{"formula": "Rb2LiIrI6 (rubidium lithium iridium iodide)", "sg": "P-3m1", "xc": "PBEsol", "compression modulus [GPa]": 9}
{"formula": "ZrZnSb2 (zirconium zinc antimonide)", "sg": "Amm2", "xc": "PET-OMat-S (machine-learned potential)", "compression modulus [GPa]": 73}